Within r²SCAN, SrWO<sub>2</sub>N (011) (Pmma, #51) is found to have a surface energy of 1.37 J/m². Within r²SCAN, the (010) surface of KCuO (Cmcm) is found to have a surface energy of 0.39 J/m². GdFeNi<sub>2</sub>Cu<sub>2</sub> (131) (Cmmm, #65) was studied in r²SCAN, where its surface energy equals 1.75 J/m². Within r2SCAN+rVV10, NaAgIn<sub>2</sub>Se<sub>4</sub> (10-11) (R3m, #160) is found to have a surface energy of 0.48 J/m². BaLa<sub>2</sub>O<sub>4</sub> (211) (Fd-3m, #227) was studied in r²SCAN (remark: may be polar), where its surface energy equals 0.93 J/m². The (10-10) surface of Ca2Cu9Au (P-6m2) (another cut) was studied in r²SCAN, where its surface energy equals 1.23 J/m². Within r²SCAN, AgCd<sub>3</sub> (112) (I4/mmm, #139) is found to have a surface energy of 0.45 J/m². a (11-20)-oriented Sc2NaAsS2 surface (No. 160) was studied in r²SCAN, where its surface energy equals 0.97 J/m². Within r²SCAN, the (001) surface of IrSbS3 (Pnma) is found to have a surface energy of 0.24 J/m². Within r²SCAN, SrIr<sub>2</sub>O<sub>6</sub> (001) (C2/m, #12) (remark: may be polar) is found to have a surface energy of 1.08 J/m². Ni<sub>2</sub>Te<sub>3</sub>O<sub>8</sub> (001) (C2/c, #15) was studied in r²SCAN, where its surface energy equals 0.51 J/m². Al<sub>2</sub>Zr<sub>2</sub>GeO<sub>6</sub>(BO<sub>3</sub>)<sub>2</sub> (100) (C2, #5) was studied in r²SCAN, where its surface energy equals 1.19 J/m². CdBe<sub>5</sub>Se<sub>6</sub> (201) (P-4m2, #115) was studied in r²SCAN (remark: may be polar), where its surface energy equals 0.52 J/m². Fe<sub>5</sub>CoB<sub>2</sub> (110) (I-4m2, #119) was studied in r²SCAN, where its surface energy equals 2.57 J/m². Within r²SCAN, the (102) surface of Cs2SnGe (P-42c) (remark: perhaps lowered by a distortion) is found to have a surface energy of 0.22 J/m². Within r2SCAN+rVV10, Li<sub>2</sub>BeSnTe<sub>4</sub> (111) (I-42m, #121) (remark: may be polar) is found to have a surface energy of 0.49 J/m². Mg<sub>6</sub>NiO<sub>8</sub> (100) (Fm-3m, #225) (no spin) was studied in r²SCAN, where its surface energy equals 1.18 J/m². Within r²SCAN, CaTiTeO<sub>6</sub> (0001) (P312, #149) is found to have a surface energy of 0.90 J/m². ordered Sr<sub>4</sub>Sb<sub>2</sub>Se<sub>0.5</sub>S<sub>0.5</sub> (112) (I-4, #82) was studied in r2SCAN+rVV10 (remark: may be polar), where its surface energy equals 0.68 J/m². The (10-11) surface of LiSc2Ni2CuSn2 (R3m) (no spin) was studied in r²SCAN, where its surface energy equals 1.27 J/m². MoTc<sub>4</sub>Si<sub>3</sub> (211) (C2/m, #12) was studied in r²SCAN, where its surface energy equals 2.28 J/m². Co<sub>3</sub>Ni<sub>4</sub>Si<sub>13</sub>As (3-1-24) (R3, #146) (no spin) was studied in r²SCAN, where its surface energy equals 1.49 J/m². RuAl<sub>6</sub>Ge<sub>2</sub> (21-30) (P-62m, #189) was studied in r²SCAN, where its surface energy equals 0.93 J/m². Within r²SCAN, the (110) surface of hauerite (MnS<sub>2</sub>) (Pa-3, #205) (remark: may be polar) is found to have a surface energy of 0.63 J/m². Within r²SCAN, Sc<sub>2</sub>PdB<sub>3</sub>C<sub>3</sub>Bi (01-15) (R3, #146) is found to have a surface energy of 1.51 J/m². Within r²SCAN, PbGe<sub>2</sub>O<sub>6</sub> (21-31) (P321, #150) (remark: may be polar) is found to have a surface energy of 1.34 J/m². Within r²SCAN, the (211) surface of CsCu3S3 (Pm-3n) is found to have a surface energy of 0.37 J/m². Within r²SCAN, LaScP<sub>2</sub>O<sub>2</sub>N<sub>4</sub> (11-1) (C2/c, #15) is found to have a surface energy of 0.94 J/m². Within r²SCAN, MnCuAs (111) (Pnma, #62) is found to have a surface energy of 0.80 J/m². Within r²SCAN, the (100) surface of PbPt6O8 (Pm-3) (another cut) is found to have a surface energy of 1.68 J/m². TiNb (100) (Cmmm, #65) was studied in r²SCAN, where its surface energy equals 2.08 J/m². Sr<sub>2</sub>Ga<sub>2</sub>O<sub>5</sub> (100) (Pbca, #61) was studied in r²SCAN (remark: perhaps lowered by a distortion), where its surface energy equals 1.09 J/m².